First-principles data

formula & theory & lowest optical phonon at the zone centre (negative if imaginary) [cm⁻¹] \\
\hline
monoclinic InSe & optB88-vdW & 53.86 \\